Computed values

We ran HSE06 on the (100) surface of SrAu5Zn in I-4m2 (3.6 Å film) and found that its E_vac − E_F is 4.69 eV.